Simulation summary

wurtzite GaN (P63mc), interstitial Ru, in its lowest form at each charge by HSE06 (remark: the spin is unsure; not checked against measurements) => relaxation volume of the defect with charge 0 21.0 Å³, slope of the defect formation energy versus biaxial strain in the (001) plane (tensile positive) for charge state 0 -321 meV/%, strain derivative of the defect formation energy for uniaxial stress along [100] (tensile strain positive), charge state 0, minimum over defect orientations -112 meV/%, strain derivative of the defect formation energy for uniaxial stress along [100] (tensile strain positive), charge state 0, maximum over defect orientations -102 meV/%
CuAl2 (I4/mcm, no. 140), Cl bound to the Cu vacancy, Cl coordinated by 4 Al and 2 Cu, one Al atom displaced from its own site onto the Cu sublattice by r2SCAN (remark: rough, from a coarse k-mesh) => relaxation volume 21.8 Å³
alpha-Al2O3 (R-3c, no. 167), Pd-for-Al substitution, lowest-energy structure taken separately for each charge by r2SCAN (remark: not checked against measurements) => relaxation volume at charge -1, Fermi level at the top of the valence band 10.8 Å³, V_rel (q = -1, E_F = CBM) 2.9 Å³
4H-SiC, P-vacancy pair (P_C–Vac_C), lowest-energy structure taken separately for each charge by HSE06 (remark: not checked against measurements) => relaxation volume at charge +1, Fermi level at the top of the valence band 8.9 Å³, V_rel (q = +1, E_F = CBM) 9.3 Å³, biaxial strain coefficient of the formation energy ((001) plane, tensile strain positive) in charge state +1, Fermi energy at the valence-band maximum -232 meV/%, strain derivative of the defect formation energy for uniaxial stress along [100] (tensile strain positive), charge state +1, E_F at the VBM, minimum over defect orientations -146 meV/%, upper limit over orientations of the formation energy vs. tensile strain slope, uniaxial stress along [100], charge +1, Fermi energy at the valence band edge 16 meV/%
wurtzite ZnO (P63mc), Cu on Zn's site next to a vacancy of Zn, in its lowest form at each charge by r2SCAN (remark: not checked against measurements) => relaxation volume at charge -2, Fermi level at the top of the valence band -0.7 Å³, V_rel (q = -2, E_F = CBM) -4.0 Å³, biaxial strain coefficient of the formation energy ((001) plane, tensile strain positive) in charge state -2, Fermi energy at the valence-band maximum 10 meV/%, strain derivative of the defect formation energy for uniaxial stress along [100] (tensile strain positive), charge state -2, E_F at the VBM, minimum over defect orientations -5 meV/%, upper limit over orientations of the formation energy vs. tensile strain slope, uniaxial stress along [100], charge -2, Fermi energy at the valence band edge 6 meV/%
cubic Y2O3, F-for-O substitution, lowest-energy structure taken separately for each charge by DD-r2SCAN (remark: not checked against measurements) => relaxation volume at charge -1, Fermi level at the top of the valence band 5.9 Å³, V_rel (q = -1, E_F = CBM) 1.3 Å³, lowest (most negative or least positive) strain derivative of the formation energy among defect orientations, (001) biaxial tension, charge state -1, Fermi level at the valence band maximum -69 meV/%, biaxial strain coefficient of the defect formation energy ((001) plane, tensile positive), highest value over all orientations, charge state -1, Fermi energy at the valence-band edge -47 meV/%, strain derivative of the defect formation energy for uniaxial stress along [110] (tensile strain positive), charge state -1, E_F at the VBM, minimum over defect orientations -28 meV/%, upper limit over orientations of the formation energy vs. tensile strain slope, uniaxial stress along [110], charge -1, Fermi energy at the valence band edge -14 meV/%
m-ZrO2, Cl-N pair (Cl_O–N_O), lowest-energy structure taken separately for each charge by HSE06 (remark: not checked against measurements) => relaxation volume at charge -1, Fermi level at the top of the valence band 6.8 Å³, V_rel (q = -1, E_F = CBM) 7.4 Å³
bixbyite In2O3 (Ia-3), Al on In's site next to N on O's site, in its lowest form at each charge by r2SCAN (remark: not checked against measurements) => relaxation volume at charge +2, Fermi level at the top of the valence band -1.7 Å³, V_rel (q = +2, E_F = CBM) 9.1 Å³
ordered Hf0.5Zr0.5O2 (Pc, no. 7), Ti interstitial defect, ordered alloy, lowest-energy configuration along the migration path by HSE06 (remark: depends on the cell's size; a rival form or path lies close; not checked against measurements) => relaxation volume at charge +2, Fermi level at the top of the valence band 18.1 Å³, V_rel (q = +2, E_F = CBM) 21.6 Å³
cubic diamond (C), B-vacancy pair (B_C–Vac_C), lowest-energy structure taken separately for each charge by HSE06 => relaxation volume at charge -1, Fermi level at the top of the valence band 1.2 Å³, V_rel (q = -1, E_F = CBM) 0.3 Å³, biaxial strain coefficient of the formation energy ((001) plane, tensile strain positive) in charge state -1, Fermi energy at the valence-band maximum -61 meV/%, strain derivative of the defect formation energy for uniaxial stress along [110] (tensile strain positive), charge state -1, E_F at the VBM, minimum over defect orientations -90 meV/%, upper limit over orientations of the formation energy vs. tensile strain slope, uniaxial stress along [110], charge -1, Fermi energy at the valence band edge 30 meV/%
TiSi2 (Fddd), interstitial B, most stable site, B next to 4 Si and 2 Ti by r2SCAN (remark: rough, from a coarse k-mesh) => relaxation volume 4.4 Å³
beta-Si3N4, vanadium-for-Si substitution, lowest-energy structure taken separately for each charge by DD-r2SCAN (remark: not checked against measurements) => relaxation volume of the defect with charge 0 5.7 Å³
rutile SnO2 (P42/mnm), P on O's site, in its lowest form at each charge by DD-r2SCAN (remark: the same atoms are lower as another defect; a doubtful state; not checked against measurements) => relaxation volume at charge +3, Fermi level at the top of the valence band 21.3 Å³, V_rel (q = +3, E_F = CBM) 47.1 Å³, biaxial strain coefficient of the formation energy ((001) plane, tensile strain positive) in charge state +3, Fermi energy at the valence-band maximum -426 meV/%, strain derivative of the defect formation energy for uniaxial stress along [100] (tensile strain positive), charge state +3, E_F at the VBM, minimum over defect orientations -111 meV/%, upper limit over orientations of the formation energy vs. tensile strain slope, uniaxial stress along [100], charge +3, Fermi energy at the valence band edge -58 meV/%
rutile GeO2 (P42/mnm), As on Ge's site next to a vacancy of O, in its lowest form at each charge by HSE06 (remark: not checked against measurements) => relaxation volume at charge +1, Fermi level at the top of the valence band 4.1 Å³, V_rel (q = +1, E_F = CBM) 12.6 Å³, biaxial strain coefficient of the formation energy ((001) plane, tensile strain positive) in charge state +1, Fermi energy at the valence-band maximum -119 meV/%, dE_f/dε (uniaxial stress ∥ [100], tensile ε > 0, q = +1, E_F = E_VBM) -33 meV/%
zinc blende InP (F-43m, no. 216), N-vacancy pair (N_P–Vac_In), lowest-energy structure taken separately for each charge by HSE06 => relaxation volume at charge -3, Fermi level at the top of the valence band -31.9 Å³, V_rel (q = -3, E_F = CBM) -74.4 Å³, biaxial strain coefficient of the formation energy ((001) plane, tensile strain positive) in charge state -3, Fermi energy at the valence-band maximum 128 meV/%, strain derivative of the defect formation energy for uniaxial stress along [110] (tensile strain positive), charge state -3, E_F at the VBM, minimum over defect orientations 44 meV/%, upper limit over orientations of the formation energy vs. tensile strain slope, uniaxial stress along [110], charge -3, Fermi energy at the valence band edge 83 meV/%
TiSi (Pnma), F migration by the interstitial mechanism, at the highest saddle for diffusion along [010], F next to 1 Si and 2 Ti by r2SCAN (remark: rough, from a coarse k-mesh) => relaxation volume 13.5 Å³
Mo (Im-3m, no. 229), F substituting for Mo in an off-center position by r2SCAN => relaxation volume V_rel calculated with a supercell of 216 lattice sites -1.5 Å³, nearest defect atom–Mo distance 2.16 angstrom, off-center displacement of the F defect atom 1.08 angstrom, Bader net charge of the fluorine atom forming the defect -0.79 e
InGaZnO4 (P2/m, no. 10), Li-N pair (Li_Zn–N_O), no cation disorder, lowest-energy defect geometry at each charge by DD-r2SCAN (remark: not checked against measurements) => relaxation volume at charge +3, Fermi level at the top of the valence band 12.8 Å³, V_rel (q = +3, E_F = CBM) 23.9 Å³
body-centered cubic Ta, W-vacancy pair (W_Ta–Vac_Ta), in the lowest-energy configuration along its migration path by PBEsol (remark: this method missed its lab check) => relaxation volume -10.0 Å³
β-Ga2O3, Be-for-Ga substitution, lowest-energy structure taken separately for each charge by DD-r2SCAN (remark: not checked against measurements) => relaxation volume of the defect with charge 0 -6.0 Å³
diamond cubic Si (Fd-3m), In on Si's site next to interstitial Si, in its lowest form at each charge by HSE06 => relaxation volume at charge +1, Fermi level at the top of the valence band 21.0 Å³, V_rel (q = +1, E_F = CBM) 18.1 Å³, biaxial strain coefficient of the formation energy ((001) plane, tensile strain positive) in charge state +1, Fermi energy at the valence-band maximum -161 meV/%, strain derivative of the defect formation energy for uniaxial stress along [110] (tensile strain positive), charge state +1, E_F at the VBM, minimum over defect orientations -111 meV/%, upper limit over orientations of the formation energy vs. tensile strain slope, uniaxial stress along [110], charge +1, Fermi energy at the valence band edge -40 meV/%
OsAl (Pm-3m, no. 221), C interstitial defect by r2SCAN => relaxation volume V_rel calculated with a supercell of 216 lattice sites 8.6 Å³, nearest defect atom–Al distance 1.93 angstrom, Bader net charge of the carbon atom forming the defect -1.66 e
hexagonal La2O3 (P-3m1), interstitial Ga, in the lowest form on its migration path by HSE06 (remark: a rival form or path lies close; not checked against measurements) => relaxation volume at charge +1, Fermi level at the top of the valence band 18.6 Å³, V_rel (q = +1, E_F = CBM) 19.5 Å³
B3 AlAs, F interstitial defect, in the lowest-energy configuration along its migration path by PBEsol (remark: not checked against measurements) => relaxation volume at charge -1, Fermi level at the top of the valence band 3.7 Å³, V_rel (q = -1, E_F = CBM) 7.5 Å³
rock salt MgO, Ga-for-Mg substitution, lowest-energy structure taken separately for each charge by r2SCAN (remark: not checked against measurements) => relaxation volume at charge -1, Fermi level at the top of the valence band 14.3 Å³, V_rel (q = -1, E_F = CBM) 4.5 Å³, biaxial strain coefficient of the formation energy ((001) plane, tensile strain positive) in charge state -1, Fermi energy at the valence-band maximum -207 meV/%, dE_f/dε (uniaxial stress ∥ [110], tensile ε > 0, q = -1, E_F = E_VBM) -98 meV/%
Ru2Al3 (I4/mmm), off-center F on Ru's site by r2SCAN => relaxation volume V_rel calculated with a supercell of 245 lattice sites 4.3 Å³, nearest defect atom–Al distance 1.81 angstrom, off-center displacement of the F defect atom 1.30 angstrom, Bader net charge of the fluorine atom forming the defect -1.09 e
WC-type TaN, B interstitial defect, in the lowest-energy configuration along its migration path by RPBE (remark: a rival form or path lies close; not checked against measurements) => relaxation volume 11.1 Å³
Si2N2O (Cmc21), B on Si's site, in its lowest form at each charge by HSE06 (remark: not checked against measurements) => relaxation volume of the defect with charge 0 -9.1 Å³
ZrSiO4 (I41/amd), Y on Zr's site, in its lowest form at each charge by r2SCAN (remark: not checked against measurements) => relaxation volume at charge -1, Fermi level at the top of the valence band 8.4 Å³, V_rel (q = -1, E_F = CBM) 4.0 Å³, biaxial strain coefficient of the formation energy ((001) plane, tensile strain positive) in charge state -1, Fermi energy at the valence-band maximum -148 meV/%, dE_f/dε (uniaxial stress ∥ [100], tensile ε > 0, q = -1, E_F = E_VBM) -71 meV/%
Nb (Im-3m), Sb on Nb's site by r2SCAN => relaxation volume V_rel calculated with a supercell of 216 lattice sites 2.6 Å³, nearest defect atom–Nb distance 2.93 angstrom, Bader net charge of the antimony atom forming the defect -1.09 e
fcc Ni, substitutional Au dopant by RPBE (remark: this method missed its lab check) => relaxation volume 7.9 Å³, formation energy sensitivity to equibiaxial tensile strain in the (111) plane, ∂E_form/∂ε -125 meV/%, formation energy change per unit tensile strain under [100] uniaxial stress -25 meV/%
monoclinic HfO2, Ru-for-Hf substitution, lowest-energy structure taken separately for each charge by HSE06 (remark: not checked against measurements) => relaxation volume at charge -1, Fermi level at the top of the valence band -0.2 Å³, V_rel (q = -1, E_F = CBM) -0.3 Å³